DFT results

Formula, Symmetry, Case, Theory, ΔE_f [eV]
rhombohedral CoNiSi4, R-3m, "neutral antisite Co on the Ni sublattice (Co_Ni), vs. pure elements, 48 atoms/cell", DFT (PBE), -0.41